At the revPBE0 level, BeLi₂SiTe₄ [#82] shows a computed band gap of 2.93 eV.
At the HSE06+D3(BJ) level, Zr₃SSe₅ [#156] (at p = 4 GPa) shows a volume per atom of 21.7 Å3/atom.
At the LDA+U level, LiCo₂GaO₄ [#121] (remark: not the ground state) shows a largest local magnetic moment (spin contribution) of 2.566 μB.
According to DFT-r2SCAN, ZnC4H4Se4 [C2] has a crystallographic density D_x of 2.941 g/cm^3, a mean nearest-neighbour (NN) spacing of 1.487 angstrom, a length of lattice vector a of 9.478 angstrom, a unit cell dimension b of 7.650 angstrom, a cell parameter along the c axis of 7.814 angstrom and a β (conventional cell) of 120.3 deg.
At the DFT-PBEsol level, ordered CuIn₀.₅Ga₀.₅S₂ [#82] (shear strain of +3.6% between the [001] and [110] directions) shows an E(ε) − E(0) of 3.504 meV per atom and a σ_shear of 1.599 GPa.
In experiments on PbSe (Fm-3m), the formation enthalpy is -102.9 kJ/mol (298 K). According to r²SCAN+rVV10, PbSe [#186] has a formation energy from the elements of -0.45 eV/atom.
At the WC level, RbTcF₆ [#225] shows a wavenumber of the lowest-lying optical phonon at the Brillouin zone centre (negative if imaginary) of -44.83 1/cm.
At the DFT-r2SCAN level, B2 CoAl (shear strain of +2.4% between the [110] and [001] directions) shows a mean nearest-neighbour (NN) spacing of 2.417 angstrom, a shortest center-to-vertex distance in the Al coordination polyhedron of 2.417 angstrom and a maximum first-shell bond length around aluminum of 2.473 angstrom.
According to OFR2, KSeO₂F [#11] (under uniaxial strain of -0.8% in the [100] direction) has a volume per atom of 17.7 Å3/atom.
According to rMS-RPBEl, La6LuScO2 [Fm-3m] (+1% biaxial strain in the (001) plane, other dimensions held) has a computed band gap of 0.00 eV.
According to DFT-r2SCAN, BaCaPF [#129] has a reciprocal of the direction-averaged inverse hole effective mass of 1.661 m_e.
According to PET-OMat-S (machine-learned potential), CsGaPH [#156] has a formation energy from the elements of -0.34 eV/atom.
According to GFN1-xTB (tight binding), SnPbGe₇Si [#8] has a volume per atom of 26.1 Å3/atom.
According to DFT-r2SCAN, AgNaSn₂Cl₆ [#146] has a computed min. direct gap of 3.859 eV.
According to DFT-PBEsol, Mg₂Co₃In [#65] (fixed Mg₂Rh₃In cell) (remark: doubtful) has a mean density of states in a window of roughly ±0.2 eV centred on E_F of 1.500 states/eV per atom, a spin polarization ratio near the Fermi energy of -48.26 % and a largest local magnetic moment (spin contribution) of 0.883 μB.
According to DFT-r2SCAN, ordered HgS₀.₄Se₀.₄Te₀.₂ [#44] has a crystallographic density D_x of 7.689 g/cm^3, a mean nearest-neighbour (NN) spacing of 2.640 angstrom, a length of lattice vector a of 4.374 angstrom, a unit cell dimension b of 4.375 angstrom, a cell parameter along the c axis of 30.53 angstrom and a mean distance d_avg of the 4 nearest atoms from the Hg site of 2.670 angstrom.
At the PBEsol+DMFT level, PtRhB2 [I-4m2] (at 3 GPa) shows a computed band gap of 0.00 eV.
At the r²SCAN+D3(BJ) level, Pd₃Pt₃Ag₂ [#10] shows a volume per atom of 15.2 Å3/atom.
At the vdW-DF3-opt2 level, BaInGeH [#156] shows a wavenumber of the lowest-lying optical phonon at the Brillouin zone centre (negative if imaginary) of 90.75 1/cm.
According to HSE06+BSE, Sr₂ZnO₂Br₂ [#12] ((100) biaxial strain, ε = +1%) has a real part of the complex refractive index at 589 nm with excitonic effects of 2.049.
At the PET-OMat-S (machine-learned potential) level, Cs₂HgSiSe₄ [#121] shows a formation energy from the elements of -0.76 eV/atom.
At the DFT-r2SCAN level, TiTaHfAl₅ [#123] shows a formation energy from the elements of -0.39 eV/atom.
According to DFT-PBEsol, SrMgCu₂ [#160] has a mean density of states in a window of roughly ±0.2 eV centred on E_F of 0.482 states/eV per atom, a mean magnitude of the group velocity on the Fermi surface of 5.960 10⁵ m/s, a shear modulus (VRH average) of 18.20 GPa, a Hill-averaged Young's modulus of 47.32 GPa, an elastic modulus C11 of 86.32 GPa and an elastic modulus C12 of 38.88 GPa.
According to r²SCAN+D3(BJ)-ATM, CdCN₂ [#166] ((0001) biaxial strain, ε = -0.5%) (remark: without LO-TO splitting) has a highest Γ-point phonon frequency of 2054 1/cm.